trigonal CaMn2P2 (P-3m1, trigonal); HSE06+D3; net spin moment 0.0 μB/atom